First-principles data

baddeleyite (ZrO2), Mn dopant on a Zr site (MnZr), charge 0, spin 3/2, about C1 symmetry, nucleus: Mn with 6 O at 1.84 to 2.16 Å, part of the defect and with the most spin / PBEsol on HSE06 geometries (remark: transition-metal guests' couplings missed their lab check; the orbital term is left out, and may be large) / isotropic part of the manganese-55 hyperfine interaction: -118 MHz / uniaxial hyperfine parameter b of manganese-55 (defined by A∥ = a + 2b): 5.75 MHz
Si2N2O in Cmc2_1, #36, Mn dopant on a Si site (MnSi), charge -1, spin 2, about C1 symmetry, nucleus: Mn with 1 O at 1.81 Å and 3 N at 1.87 to 1.96 Å, part of the defect and with the most spin / PBEsol on HSE06 geometries (remark: transition-metal guests' couplings missed their lab check; the orbital term is left out, and may be large) / isotropic part of the manganese-55 hyperfine interaction: -90.9 MHz / uniaxial hyperfine parameter b of manganese-55 (defined by A∥ = a + 2b): -21.4 MHz